Computed values

| Crystal | Symmetry | System | Method | Surface energy [J/m2] |
|---|---|---|---|---|
| η-carbide-type Ti4Cu2O | - | (110) surface | r2SCAN meta-GGA | 2.18 |
| Th2In | I4/mcm | (211) surface | r²SCAN+rVV10 | 1.32 |